| Formula | Case | Method | Remark | ¹⁷O quadrupolar coupling constant C_Q [MHz] |
|---|---|---|---|---|
| InGaZnO₄ (amorphous, low density, 4.75 g/cm³) | O atom (bonded to 1 In, 1 Ga and 1 Zn; 3.86 Å from the defect) at an O vacancy (charge +2; the missing O was bonded to 1 In, 1 Ga and 1 Zn; nearest metals Zn at 2.3 Å, In at 3.3 Å, Ga at 3.3 Å and In at 3.6 Å) | LAK on r²SCAN geometries | such values missed their lab check; a learned potential made the glass | -5.76 |